Calculated properties

1. Nb8V2Mo in No. 12: r2SCAN d_NN(Nb–Nb) 2.75 Å, d_NN(V–V) 2.76 Å, distance between the nearest niobium and molybdenum atoms 2.77 Å
2. VNi5Pd2 in No. 55: r2SCAN distance between the nearest vanadium and nickel atoms 2.51 Å, d_NN(Ni–Ni) 2.53 Å, distance between the nearest nickel and palladium atoms 2.55 Å
3. BaYb2Si3O10 in No. 11: r2SCAN distance between the nearest silicon and oxygen atoms 1.60 Å, distance between the nearest ytterbium and oxygen atoms 2.16 Å, distance between the nearest barium and oxygen atoms 2.70 Å
4. Zr2NiAl2 in No. 15: r2SCAN distance between the nearest nickel and aluminum atoms 2.40 Å, distance between the nearest zirconium and nickel atoms 2.83 Å
5. FeScO3 in No. 62: r2SCAN+U distance between the nearest iron and oxygen atoms 1.97 Å, distance between the nearest scandium and oxygen atoms 2.06 Å
6. Sc3ZrPt12 in No. 123: r2SCAN distance between the nearest scandium and platinum atoms 2.80 Å, d_NN(Pt–Pt) 2.81 Å, distance between the nearest zirconium and platinum atoms 2.82 Å
7. BaMgIn2Ga2 in No. 164: r2SCAN distance between the nearest indium and gallium atoms 2.80 Å, distance between the nearest magnesium and indium atoms 3.15 Å, distance between the nearest barium and gallium atoms 3.65 Å
8. CsTl2NbF8 in P2/m: r2SCAN distance between the nearest niobium and fluorine atoms 1.89 Å, distance between the nearest thallium and fluorine atoms 2.44 Å, distance between the nearest cesium and fluorine atoms 3.00 Å
9. Ag6AsCl12 in No. 148: r2SCAN+rVV10 distance between the nearest silver and chlorine atoms 2.48 Å, distance between the nearest arsenic and chlorine atoms 2.48 Å
10. HfIr2Au in P4/mmm: r2SCAN distance between the nearest hafnium and iridium atoms 2.80 Å, distance between the nearest iridium and gold atoms 2.80 Å
11. Na6MgO4 in No. 186: r2SCAN distance between the nearest magnesium and oxygen atoms 1.95 Å, distance between the nearest sodium and oxygen atoms 2.31 Å
12. MgRhZn2 in P4/mmm: r2SCAN distance between the nearest magnesium and rhodium atoms 2.71 Å, d_NN(Zn–Zn) 2.71 Å
13. CaPdGeO5 in No. 15: r2SCAN distance between the nearest germanium and oxygen atoms 1.75 Å, distance between the nearest palladium and oxygen atoms 1.96 Å, distance between the nearest calcium and oxygen atoms 2.22 Å
14. Y2TiIr3 in No. 194: r2SCAN distance between the nearest titanium and iridium atoms 2.60 Å, distance between the nearest yttrium and iridium atoms 2.96 Å
15. MgTiRuIr in No. 216: r2SCAN distance between the nearest magnesium and iridium atoms 2.66 Å, distance between the nearest titanium and ruthenium atoms 2.66 Å
16. NaTiVTe4 in No. 1: r2SCAN+rVV10 distance between the nearest titanium and tellurium atoms 2.67 Å, distance between the nearest vanadium and tellurium atoms 2.71 Å, distance between the nearest sodium and tellurium atoms 3.11 Å
17. VMo7 in No. 123: r2SCAN d_NN(Mo–Mo) 2.70 Å, distance between the nearest vanadium and molybdenum atoms 2.70 Å
18. C5H9Br4FeN2 in P21: r2SCAN+rVV10 distance between the nearest hydrogen and carbon atoms 1.08 Å, distance between the nearest nitrogen and carbon atoms 1.33 Å, distance between the nearest iron and bromine atoms 2.33 Å
19. La5Co2Ag2 in No. 64: r2SCAN distance between the nearest lanthanum and cobalt atoms 2.89 Å, distance between the nearest lanthanum and silver atoms 3.23 Å
20. Zr2Ni9Sb in P4/mmm: r2SCAN d_NN(Ni–Ni) 2.61 Å, distance between the nearest nickel and antimony atoms 2.61 Å, distance between the nearest zirconium and nickel atoms 2.62 Å
21. Ca3PdN in Pm-3m: r2SCAN distance between the nearest calcium and nitrogen atoms 2.39 Å, distance between the nearest calcium and palladium atoms 3.38 Å
22. V2Mo8Al in No. 12: r2SCAN distance between the nearest vanadium and molybdenum atoms 2.63 Å, d_NN(Mo–Mo) 2.64 Å, distance between the nearest molybdenum and aluminum atoms 2.72 Å
23. Ac2O2(CN2) in No. 164: r2SCAN distance between the nearest carbon and nitrogen atoms 1.23 Å, distance between the nearest actinium and oxygen atoms 2.48 Å
24. ErPdZn in P-62m: r2SCAN distance between the nearest palladium and zinc atoms 2.62 Å, distance between the nearest erbium and palladium atoms 2.90 Å
25. K2ZnSi in No. 63: r2SCAN distance between the nearest zinc and silicon atoms 2.35 Å, d_NN(K–K) 3.50 Å
26. SrPt4Ga6 in No. 187: r2SCAN distance between the nearest platinum and gallium atoms 2.55 Å, distance between the nearest strontium and gallium atoms 3.23 Å
27. V2MnNi9 in P4/mmm: r2SCAN distance between the nearest vanadium and nickel atoms 2.42 Å, d_NN(Ni–Ni) 2.46 Å, distance between the nearest manganese and nickel atoms 2.49 Å
28. CaSc2Ru in No. 123: r2SCAN distance between the nearest scandium and ruthenium atoms 2.76 Å, d_NN(Ca–Ca) 3.26 Å
29. Pt2InSi2 in No. 12: r2SCAN d_NN(Si–Si) 2.42 Å, distance between the nearest platinum and silicon atoms 2.45 Å, distance between the nearest platinum and indium atoms 2.80 Å
30. RhSbAs in No. 14: r2SCAN distance between the nearest rhodium and arsenic atoms 2.45 Å, distance between the nearest rhodium and antimony atoms 2.65 Å
31. Pr2Ru3Ge5 in No. 72: r2SCAN distance between the nearest ruthenium and germanium atoms 2.46 Å, distance between the nearest praseodymium and germanium atoms 3.02 Å
32. Tm2Rh3Ge5 in No. 15: r2SCAN distance between the nearest rhodium and germanium atoms 2.36 Å, distance between the nearest thulium and germanium atoms 2.95 Å